Zr$_2$Hf$_2$AcRa$_3$O$_{12}$ in Pn-3m, neutral oxygen vacancy defect, O-rich by DFT-r2SCAN → formation energy 7.02 eV